Computed values

- MnGa₂ [#191]: HSE06 hybrid DFT net moment 0.00 μB per atom
- MgZnSe₂ [#160], -3% biaxial strain in the (0001) plane: DFT (PBEsol) energy relative to the unstrained cell 14.85 meV/atom, mean in-plane stress, positive in tension -3.303 GPa
- Sr₂ScNbO₆ [#148], on the lattice of Sr2ScBiO6: N12 mean electronic relative permittivity 4.869, long-wavelength refractive index (mean over directions) 2.207, birefringence (extraordinary less ordinary index) -0.018
- Au₃Zn [#123]: DFT (PBEsol) resistivity at 300 K 5.6 μΩ cm
- beta-TeO₃, +1.5% uniaxial strain along [0001]: PET-OMAD-S (machine-learned potential) energy relative to the unstrained cell 1.348 meV/atom, uniaxial stress, positive in tension 2.356 GPa
- ScMoN₃ [#63]: HSE06 hybrid DFT calculated band gap 1.14 eV
- InGa₂Al₃As₆ [#156]: DD-RSH-CAM calculated smallest direct gap 1.473 eV
- NiZrO₃ [#148], +1% biaxial strain in the (10-10) plane: HSE06 hybrid DFT lattice constant c 14.09 Å, density 5.711 g/cm³, mean distance to the nearest neighbour 2.038 Å, shortest distance from O to its first shell of neighbours 2.018 Å, longest distance from O to its first shell of neighbours 2.208 Å, strain normal to the (10-10) plane -0.885 %
- Zr₃InC [#221]: r2SCAN meta-GGA lattice constant a 4.567 Å, density 6.980 g/cm³, mean distance to the nearest neighbour 2.473 Å
- TiMoS3Se [P3m1], +2.25% uniaxial strain along [11-20]: BEEF-vdW calculated band gap 0.00 eV
- W₂TiC₂Si [#38]: HSEsol+SOC density of states within about 0.2 eV of the Fermi level 0.407 states/eV per atom
- AgInS₂ [#12]: PBE0 calculated band gap 2.61 eV [experiment: AgInS2 (phase not stated): band gap 1.87 eV (approximate)]
- Ca₂PtPd [#123]: HSE12s calculated band gap 0.00 eV
- Ag₂MgI₄ [#111]: TM hole mass (harmonic mean over directions) 0.653 m_e
- TaVCN [#186]: r2SCAN meta-GGA resistivity from phonons at 300 K (in the basal plane) 40.49 μΩ cm, resistivity from phonons at 300 K (along c) 69.63 μΩ cm, electron-phonon coupling constant λ 0.849, electrons' mean free path at 300 K 2.362 nm
- Mo₃Si₄Ge₂ [#5]: r2SCAN meta-GGA density 7.258 g/cm³, mean distance to the nearest neighbour 2.569 Å, lattice constant a 4.650 Å, lattice constant b 8.077 Å, lattice constant c 6.645 Å, β of the conventional cell 90.24 °